DFT results

Calculations on BaPt3Ga2 (P6/mmm) with PET-OMat-S (machine-learned potential) yield a mean atomic volume of 19.7 Å³/atom.

With r2SCAN+D3(BJ), we obtain for GeBiSe3 (R-3) (using the SiBiSe3 cell parameters) an average nearest-neighbour interatomic distance of 2.483 angstrom and an average distance from the Ge site to its 4 nearest neighbors of 2.369 angstrom.

Calculations on Ti2Ru3P2 (R3m) with PBEsol yield a mean atomic volume of 13.9 Å³/atom.

With LDA, we obtain for In2BiSb (P-4m2) an E_mix (ref. InSb and InBi, both F-43m) of 4.808 meV atom⁻¹.

Calculations on Cr2Mn3Al (P4/mmm) with MACE-MPA-0 (machine-learned potential) yield a lowest optical phonon frequency at Γ (imaginary shown as negative) of 121.6 cm-1.

Calculations on HgSnBiAs (I212121) with HSE06 yield a formation enthalpy of 0.04 eV atom⁻¹.

With SevenNet-0 (machine-learned potential), we obtain for K3InI4 (I4/mmm) (under uniaxial strain of +2% in the [100] direction) a mean atomic volume of 47.3 Å³/atom.

Calculations on ZrIr2Li (P4/mmm) (using the ZrIr2Zn cell parameters) with vdW-DF2 (remark: doubtful) yield an average electron speed at the Fermi level of 4.084 10⁵ m/s.

With PBEsol, we obtain for Ca6SeTe2S3 (C2) a polycrystalline longitudinal elastic wave velocity v_l of 5.128 km/s, a speed of sound (shear waves, polycrystal) of 3.031 km/s and a Debye temperature from elastic constants of 338.6 K.

With HISS, we obtain for Rb2NaCaF6 (Fm-3m) (remark: doubtful: a missing or small moment may come from starting with too little spin, or none) a calculated bandgap of 0.00 eV.

Calculations on WNiB (Cmcm) with PBEsol yield a formation enthalpy of -0.34 eV atom⁻¹.

Calculations on ordered Ga0.5Al0.5N (I-42d) with PBEsol yield a mean atomic volume of 10.9 Å³/atom.

Calculations on ScRhNi2 (P4/mmm) with MS-B86bl yield a mean atomic volume of 13.4 Å³/atom.

With LDA, we obtain for In2AsN (P4/mmm) (at a pressure of 8 GPa) a density of states within about 0.2 eV of the Fermi energy of 0.381 states/eV per atom and an average electron speed at the Fermi level of 5.864 10⁵ m/s.

Calculations on MoGeO2 (R-3m) (under uniaxial strain of -3% in the [11-20] direction) with PBEsol yield a density of states within about 0.2 eV of the Fermi energy of 0.336 states/eV per atom, an average electron speed at the Fermi level of 6.101 10⁵ m/s and a longitudinal stress in uniaxial tension (+) or compression (−) of -7.684 GPa.

With CAM-B3LYP, we obtain for Cs2Na3LiAsP (Pm) a maximum zone-centre phonon frequency ω_max of the modelled cell of 311.5 cm-1 and an E_mix (ref. Cs2Na3LiAs2 and Cs2Na3LiP2, both Pm) of 2.740 meV atom⁻¹.